Calculated properties

crystal; space group; case; method; remark; me* [m₀]; measured
trigonal LiInBr4; P3m1; -; r2SCAN+D4; doubtful: the gap is so narrow that the bands may be inverted; 0.43; -
monoclinic MgPbCl2Br2; Cm; -; PBE+D3(BJ); doubtful; 1.12; -
tetragonal Sr2HfSnO6; I4/m; -2% uniaxial strain along [110]; vdW-DF; doubtful: the cells may be in different spin or electronic states, so their differences needn't come from the stated change; 0.49; -
TiO2-II; -; +3% biaxial strain in the (010) plane, other dimensions held; vdW-DF-cx; doubtful; 1.92; unstrained TiO2 (anatase, I41/amd): electron mass 1 m_e (approximate)
orthorhombic AgAuS; Cmcm; -; MS2; doubtful: it relaxed to a cell whose proportions differ from the given one's by over 8%; 0.16; -
orthorhombic YTlOSe; Pmm2; +0.8% biaxial strain in the (010) plane; DFT-PBE; -; 0.46; -
Ga2B2N3P; Amm2; -; DFT-PBEsol; -; 0.25; -
rhombohedral YInN2; R-3m; on the lattice of ScInN2; rev-vdW-DF2; -; 0.34; -
orthorhombic In2AlP2As; Imm2; -; mBJ; -; 0.14; -
Ge2Sc2S5; P-3m1; -; DFT-PBE; -; 0.38; -
monoclinic ScIn3N4; Cm; +0.8% biaxial strain in the (001) plane; DFT-PBEsol; -; 0.11; -
rhombohedral La2PbSnO6; R-3; -; DFT-PBE; -; 1.10; -
tetragonal SiGe5N8; I-4; -; LAK; -; 0.26; -
monoclinic HfPtS4; C2/m; -; r2SCAN+rVV10; -; 0.40; -
hexagonal TiSiC2; P63mc; -; DFT-PBE; -; 0.70; -
Mg2ZnO3; P3m1; -; DFT-PBEsol; -; 0.29; -